formula, symmetry, case, functional, result
Hf4AsSnN2, P-6m2, on the lattice of Hf4AuSnN2, PBEsol, mean density of states in a window of roughly ±0.2 eV centred on EF 0.404 states/eV per atom
WY2N4, Fddd, keeping the La2WN4 lattice, DSH, calculated direct band gap 2.747 eV
RhLiAgNaH6, F-43m, -, LDA, static dielectric constant 13.1
SnLaNaO4, P4/nmm, -, GW (G₀W₀@r²SCAN), calculated direct band gap 4.394 eV